With RPBE, we obtain for Al substituting for Mo at the coincidence interface of tetragonal MoSi₂(110) with N-terminated TiN(111) (one solute atom per 0.71 nm², matched at 4:9 surface cells, rotated by 0.1°, TiN strained by 0.9% and 0.6%) (remark: not checked against measurements; an idealized interface, with no sites tried inside the TiN; the solute relaxes over 1 Å off that site) a minimum segregation energy over all sites, relative to a substitutional site in bulk MoSi₂ (negative if bound) of -3.88 eV. With r²SCAN, we obtain for W substituting for Si at the (114)[1-10] symmetric tilt grain boundary in C11b MoSi2 (substituting on the most open Si site, one solute atom per 0.81 nm²) (remark: not checked against measurements; the solute relaxes over 1 Å off that site) a segregation energy relative to a substitutional site in bulk MoSi₂ (negative = favorable segregation) of -2.40 eV. Calculations on Si in place of Mo at the MoSi₂(110) (tetragonal) / TaN(0001) (WC-type, Ta-terminated) coincidence interface (one antisite atom per 0.71 nm², matched at 4:9 surface cells, rotated by 0.1°, TaN strained by 2.8% and 2.5%) with PBEsol (remark: not checked against measurements; an idealized interface, with no sites tried inside the TaN) yield a minimum segregation energy over all sites, relative to a substitutional site in bulk MoSi₂ (negative if bound) of -3.47 eV. Calculations on B substituting for Si at the coincidence interface of tetragonal MoSi2(110) with Ru(0001) (one solute atom per 1.24 nm², matched at 7:19 surface cells, rotated by 4.2°, Ru strained by 1.6% and 1.3%) with RPBE (remark: not checked against measurements; an idealized interface, with no sites tried inside the Ru) yield a minimum segregation energy over all sites, relative to a substitutional site in bulk MoSi₂ (negative if bound) of -0.65 eV. With RPBE, we obtain for tetragonal MoSi₂(110)/β-Si₃N₄(0001) coincidence interface with Al substituting for Si (one solute atom per 0.53 nm², matched at 3:1 surface cells, rotated by 29.9°, Si3N4 strained by 3.1% and 2.8%) (remark: not checked against measurements; an idealized interface, with no sites tried inside the Si3N4) a minimum segregation energy over all sites, relative to a substitutional site in bulk MoSi₂ (negative if bound) of -0.11 eV. With r²SCAN, we obtain for Sb substituting for Si at the coincidence interface of tetragonal MoSi2(110) with bcc Ta(110) (one solute atom per 1.06 nm², matched at 3:7 surface cells, rotated by 24.7°, Ta strained by 1.4% and -3.1%) (remark: not checked against measurements; an idealized interface, with no sites tried inside the Ta) a minimum segregation energy over all sites, relative to a substitutional site in bulk MoSi₂ (negative if bound) of -0.42 eV.